Calculated properties

Crystal & Space group & Theory & Volume [Å³/atom] \\
\hline
Mg$_{3}$SbP & Pba2 & HSE06+D3 & 23.9 \\
In2W2O5 & P21 & r²SCAN & 15.1 \\